{"formula": "Li", "sg": "R-3m, #166", "case": "Li_{i}^× center, under +2% of biaxial strain in the (111) plane, 36-atom cell, from the pure elements", "xc": "DFT (LDA)", "formation enthalpy [eV]": 0.61}
{"formula": "SnSi7", "sg": "P-4m2, #115", "case": "v_{Si}^× center (site 3 of 4), 32-atom cell, Si-rich", "xc": "optB86b-vdW", "remark": "doubtful: it includes the strain energy of another functional's geometry", "formation enthalpy [eV]": 3.40}
{"formula": "Ni4GeSi3", "sg": "Pm, #6", "case": "Co_{Si} center (site 1 of 3), 1 in 12", "xc": "DFT-r2SCAN", "remark": "doubtful: it includes the strain energy of another functional's geometry", "substitutional energy [eV]": 1.54}
{"formula": "FeSe", "sg": "P4/nmm, #129", "case": "two-dimensional crystal, 2 layers", "xc": "rev-vdW-DF2", "remark": "doubtful", "cleaving energy [J m-2]": 0.39}